Q: What does GGA-PBEsol give for Au7InO4 (C2/m)?
A: The formation energy per atom is 0.00 eV/atom.

Q: What does r2SCAN meta-GGA give for CdPbS2 (I4/mcm)?
A: The formation energy per atom is -0.58 eV/atom.

Task: estimate the RPBE result for NbRu3Ti2 (P4/mmm) (remark: doubtful: it includes the strain energy of another functional's geometry).
Answer: formation energy per atom -0.54 eV/atom

Q: What does MACE-MPA-0+D3(BJ) (machine-learned potential) give for Zr2TiS3Se3 (P3m1)?
A: The formation energy per atom is -1.41 eV/atom.

Task: estimate the GGA-PBEsol result for Al2AsSb (F-43m).
Answer: formation energy per atom -0.23 eV/atom

Task: estimate the GGA-PBE result for PPbSbZn (Pmm2).
Answer: formation energy per atom 0.06 eV/atom

Task: estimate the GGA-PBEsol result for Ag10Cu2Sn3Sb (Pm).
Answer: formation energy per atom 0.00 eV/atom

Task: estimate the GGA-PBE result for AgLiMn2O4 (Pmm2) (remark: doubtful: it includes the strain energy of another functional's geometry).
Answer: formation energy per atom -1.44 eV/atom

Q: What does MACE-MPA-0 (machine-learned potential) give for CdSbTe3 (C2/m) (remark: doubtful: it includes the strain energy of another functional's geometry)?
A: The formation energy per atom is -0.02 eV/atom.

Task: estimate the PET-OMat-S (machine-learned potential) result for W3Ge2Si4 (Cm).
Answer: formation energy per atom -0.17 eV/atom

Task: estimate the AM05 result for Na2PF (P3) (remark: doubtful: it includes the strain energy of another functional's geometry).
Answer: formation energy per atom -1.23 eV/atom

Task: estimate the PET-MAD-S 1.6 (machine-learned potential) result for AgInSe4Zn2 (Pm).
Answer: formation energy per atom -0.65 eV/atom

Task: estimate the PBE+D3(BJ) result for I6PbSn (R3).
Answer: formation energy per atom -0.77 eV/atom

Task: estimate the r2SCAN meta-GGA result for double perovskite barium yttrium tantalate (Fm-3m).
Answer: formation energy per atom -3.52 eV/atom

Task: estimate the PET-OMat-S (machine-learned potential) result for Fe3Mn (Pmm2).
Answer: formation energy per atom 0.03 eV/atom

Q: What does PBE+U give for quadruple perovskite Cu3DyMn4O12?
A: The formation energy per atom is -1.85 eV/atom.

Q: What does MACE-MPA-0 (machine-learned potential) give for PbSnO3 (Amm2)?
A: The formation energy per atom is -1.53 eV/atom.

Q: What does r²SCAN+D3(BJ) give for MoNbS8W2 (Pmm2)?
A: The formation energy per atom is -1.06 eV/atom.

Q: What does PBE+D2 give for MoNb (Pm-3m)?
A: The formation energy per atom is -0.13 eV/atom.

Task: estimate the MACE-MPA-0 (machine-learned potential) result for CsNO (Amm2) (remark: doubtful: it relaxed to a cell whose proportions differ from the given one's by over 8%).
Answer: formation energy per atom -0.46 eV/atom

Task: estimate the DFT-LDA result for Al3AsP2 (I-4m2).
Answer: formation energy per atom -0.55 eV/atom

Task: estimate the GGA-PBE result for Ge2HfO8Zr (C222) (remark: doubtful: it includes the strain energy of another functional's geometry).
Answer: formation energy per atom -2.38 eV/atom

Task: estimate the GGA-PBE result for C2O6Sn (C222).
Answer: formation energy per atom -0.82 eV/atom

Q: What does PET-OMat-S (machine-learned potential) give for Co2NiRu (P-6m2)?
A: The formation energy per atom is 0.12 eV/atom.

Task: estimate the GGA-PBEsol result for B3P2As (P3m1).
Answer: formation energy per atom -0.28 eV/atom

Q: What does GGA-PBE give for ZnIn2S2Se2 (Cmm2)?
A: The formation energy per atom is -0.64 eV/atom.

Task: estimate the rVV10 result for Mg2Bi2Te5 (P-3m1).
Answer: formation energy per atom -0.38 eV/atom

Task: estimate the DFT-LDA result for Ge2O8SiSn (Cmmm) (remark: doubtful: it includes the strain energy of another functional's geometry).
Answer: formation energy per atom -2.24 eV/atom

Task: estimate the BLYP result for Co2RuSi4Ti (R-3m) (remark: doubtful: it includes the strain energy of another functional's geometry).
Answer: formation energy per atom -0.20 eV/atom

Q: What does DFT-LDA give for MoReS2Te2 (P-6m2)?
A: The formation energy per atom is -0.41 eV/atom.

Q: What does GGA-PBE give for GeSb2Se2Te2 (I-4m2)?
A: The formation energy per atom is -0.06 eV/atom.

Task: estimate the GGA-PBEsol result for Al5YN6 (P4/mmm).
Answer: formation energy per atom -1.25 eV/atom